First-principles data

| compound | theory | remark | result | lab value |
|---|---|---|---|---|
| cubic Au (100) deposited on tetragonal Rb2CaH4 (001) | r²SCAN+rVV10 with HSE06 band edges | this method failed a lab check: a barrier's change between two metals on one substrate | barrier height ΦBn 0.958 eV; barrier height ΦBp 3.47 eV | - |
| cubic Cu (111) deposited on trigonal CaCd2Sb2 (01-11), fit 4 | r²SCAN+rVV10 with HSE06 band edges | this method failed a lab check: a barrier's change between two metals on one substrate | barrier height ΦBn 0.629 eV; barrier height ΦBp -0.0501 eV | - |
| Pm-3m Ti3AlN(110) on P42/mnm MnF2(100) | r²SCAN+rVV10 with HSE06 band edges | this method failed a lab check: a barrier's change between two metals on one substrate | barrier height ΦBn 2.12 eV; barrier height ΦBp 2.70 eV | - |
| Pt (001) on top of TiO2 (101) (anatase structure) | r²SCAN+rVV10 with HSE06 band edges | - | barrier height ΦBn 0.591 eV | Pt on TiO2: Schottky barrier for electrons 1.5 eV (single crystal, (110) face, in UHV, ideality factor 1, I-V) |